Task: estimate the r2SCAN result for an O atom (bonded to 2 In and 1 Zn; to 3 In and 1 Zn without the defect; 3.46 Å from the defect) at an O vacancy (charge +2; the missing O was bonded to 1 In and 3 Zn; nearest metals Zn at 2.0 Å, In at 2.2 Å, Zn at 2.4 Å, Zn at 2.7 Å and Zn at 3.3 Å) in amorphous InGaZnO4 (a-InGaZnO4) (remark: not checked against measurements; a learned potential made the glass; includes a lasting rearrangement of the glass; without the cell's charged background, about 0.2 eV higher per unit of positive charge; with the core hole its sign may differ).
Answer: initial-state chemical shift of the O 1s binding energy from its mean in the defect-free film -0.01 eV and O 1s binding energy shift in the initial-state approximation, relative to the same atom without the defect -0.30 eV